DFT results

formula; space group; system; method; remark; result
isolated neutral N–Br atom pair; -; lowest electronic state found, relative to the separate atoms; scalar-relativistic r²SCAN; not checked against measurements; "energy relative to the separated atoms at R = 0.4 Å 990.6 eV; energy relative to the separated atoms at R = 0.45 Å 712.9 eV; energy relative to the separated atoms at R = 0.5 Å 525.4 eV; energy relative to the separated atoms at R = 0.6 Å 305.0 eV; energy relative to the separated atoms at R = 0.7 Å 186.5 eV; energy relative to the separated atoms at R = 0.8 Å 113.3 eV"
amorphous In-Ga-Zn oxide (In:Ga:Zn = 2:1:1); -; "In atom (with a share of the trapped electrons; neighbours O at 2.08, 2.09 and 2.17 Å; nearest metal Zn at 2.86 Å; 1.47 Å from the defect) at an O vacancy (charge 0; the missing O was bonded to 1 In, 1 Ga and 2 Zn; nearest metals In at 1.5 Å, Ga at 1.8 Å, Zn at 1.8 Å, Zn at 2.8 Å and Ga at 3.7 Å)"; r²SCAN; "such values missed their lab check, which had only other elements; a learned potential made the glass"; "C_Q(¹¹⁵In) 285 MHz; asymmetry parameter η of the electric field gradient tensor 0.49"
cubic BN; -; V_B-mediated Si_B diffusion, path: the lowest for long-range travel, charge -2; HSE; not checked against measurements; "lowest principal value of the elastic dipole difference, saddle point minus orientation-averaged ground state (positive = expansive) -4.8 eV; middle principal value of the elastic dipole difference between the transition state and the orientational average of the ground state, positive for expansion -3.9 eV; highest principal value of the activation elastic dipole tensor (saddle point minus orientation-averaged ground state, positive for expansion) 14.3 eV"
beta-Si3N4; P63/m, No. 176; Si interstitial, charge -1, spin 1/2, about Cs symmetry, nucleus: Si with 4 N at 1.83 to 1.84 Å and 1 Si at 2.28 Å, 2.28 Å from the atom with the most spin; DD-PBE0 on HSE06 geometries; the isotropic part lacks core polarization; "A_iso(²⁹Si) 20.9 MHz; A_dip(²⁹Si) (A∥ = A_iso + 2A_dip) 0.77 MHz"
rock-salt MgO; -; complex formed by a N atom occupying an O lattice site and the Mg vacancy, charge -2, spin 1/2, about C4v symmetry, nucleus: N with 5 Mg at 2.09 to 2.10 Å, part of the defect and with the most spin; HSE; -; N_p↑ − N_p↓ in the atom's PAW sphere 0.524 electrons
isolated slab with 2 metal-atom layers built from bulk ferroelectric Pca21 ZrO2 in the (111) orientation; -; polar axis c, bare; HSE06 on r²SCAN+rVV10 geometries; "not checked against measurements; the k-mesh can miss a band edge"; "ionization energy (IE) of the surface toward which the polarization points 7.60 eV; IP on the negative side of the polarization 7.98 eV; E_ea (positively polarised face) 2.36 eV; electron affinity (negative polarization face) 2.74 eV; theoretical energy band gap (counting any surface states) 5.24 eV"
3C-SiC; F-43m, No. 216; Fe interstitial, charge +2, no free-carrier scattering, 1e20 defects/cm³; r²SCAN + T-matrix and Boltzmann transport; "this method missed its lab check on dopants that give free carriers; the defect's scattering is probably a little low"; "mode-averaged phonon-defect scattering rate at ν = 2 THz 0.31 ns⁻¹; mode-averaged phonon-defect scattering rate at ν = 3 THz 1.8 ns⁻¹; mode-averaged phonon-defect scattering rate at ν = 4 THz 6.5 ns⁻¹; mode-averaged phonon-defect scattering rate at ν = 6 THz 37 ns⁻¹; mode-averaged phonon-defect scattering rate at ν = 8 THz 100 ns⁻¹; mode-averaged phonon-defect scattering rate at ν = 12 THz 130 ns⁻¹"
a-HfO2 with OH coverage of 6.7 nm⁻²; -; "surface Hf atom (bonded to 6 O, and to N of the adsorbate; 3.2 Å below the adsorbate-free surface's top heavy atom) beside intact adsorbed SiMe3(NMe2), coverage 0.84 per nm²"; r²SCAN+rVV10; one small patch, and a learned potential made the glass; "min. Hf-O bond distance 2.02 Å; maximum Hf–O bond length 2.29 Å; distance from surface Hf to the bonded N atom of the adsorbate 2.67 Å"
rupture of the Mo–O linkage of MoO2(OH)-OMoO2OH (a molecular model of MoO3) in water on attack by HO2⁻ (whose O–O linkage stays intact); -; 3 further explicit waters, etchant at 1 mol/L, a path on which the metal first binds the new group; ωB97M-V/C-PCM//B3LYP-D4; "this method missed its lab check; the vibrations don't confirm a saddle; includes the metal's uptake of water; the metal may hold too few waters; forms with a further bridge, which can be much lower, were left out"; "first transition-state free energy referenced to the reactants at infinite separation (molybdenum–oxygen bond formation, 25 °C) -86.2 kJ/mol; free energy of the third transition state (Mo-O bond breaking) with respect to the isolated reactants at 25 °C -80.8 kJ/mol"
gas-phase reaction GeMe3(OiPr) → GeMe3 + OiPr; -; -; a collision-limit estimate on PBE0-D3(BJ); not checked against measurements; "common logarithm of an upper bound on the high-pressure-limit rate constant in s⁻¹ at 200 °C -22.2; common logarithm of an upper bound on the high-pressure-limit rate constant in s⁻¹ at 300 °C -14.9; common logarithm of an upper bound on the high-pressure-limit rate constant in s⁻¹ at 400 °C -9.8"
ThCr2Si2-type BaRh2As2; I4/mmm, No. 139; r2SCAN structure; HSE; -; average Fermi velocity 6.51 ×10⁵ m/s
monolayer MoS2; -; etch step ClF3(g) → ClF2 (near the surface, with no covalent bond to it) + F (on 1 S), where the ClF2 is held as an anion (ClF3 breaking its Cl-F bond), 1.40 nm² cell; rev-vdW-DF2//r²SCAN+rVV10; not checked against measurements; "E_ads before reaction (negative = bound) -0.38 eV; reaction energy with the separated reactants as the zero of energy -0.44 eV"
Si–Si bond cleavage in the silicon cluster model SiH2(SiH3)-SiH3 by aqueous HO2⁻ with the O–O bond left intact; -; 3 further explicit waters, etchant at 1 mol/L, associative path; PBE0-D3(BJ)/SMD//B3LYP-D4; "this method missed its lab check; rough, as its top isn't a saddle"; "largest free energy barrier at 25 °C measured from the reactants or any preceding minimum 73.8 kJ/mol; base-10 logarithm of the per-bond Eyring rate in s⁻¹ at 25 °C and an etchant concentration of 1 mol L⁻¹ -0.1"
isolated neutral C–Ne atom pair; -; lowest electronic state found, classical scattering by the repulsive part of the potential, Ne striking C at rest, by laboratory energy; scalar-relativistic r²SCAN; not checked against measurements; "stopping cross section due to elastic nuclear collisions at 268 eV 169 eV Å²; stopping cross section due to elastic nuclear collisions at 804 eV 270 eV Å²; stopping cross section due to elastic nuclear collisions at 2680 eV 361 eV Å²; stopping cross section due to elastic nuclear collisions at 8040 eV 359 eV Å²"
a-SiO2 surface at a coverage of 4.1 OH/nm²; -; "band of the O-C stretch of CH3 bonded to O (mixed with the skeletal bend at Si bonded to C and three O; Si-O stretch of O bonded to C and Si; the higher in wavenumber of 2 such; one mode per cell) at the reacting site after the step O-H* + SiPh(OMe)3 → O-SiPh(OMe)2* + MeOH, 1.5 nm² cell"; rev-vdW-DF2; "such values missed their lab check in r2SCAN+rVV10; one small patch, and a learned potential made the glass; the product may have lower forms"; harmonic frequency 1077 cm^-1
SiO2 over Si3N4; -; "N atom (bonded to 1 H at 1.01 Å and 2 Si at 1.70 to 1.74 Å; 5.1 Å from the defect's centre; 2.9 Å into the amorphous Si3N4 from the interface) at an N vacancy (charge -3; 5.8 Å into the amorphous Si3N4 from the interface) in a stack"; HSE06 ΔSCF; "atoms' shifts narrowly missed their lab check; one small model of the interface; atoms move off their sites"; N 1s core-electron binding energy shift (ΔCEBE), zeroed at the interior average of the amorphous Si3N4 film without the defect -0.27 eV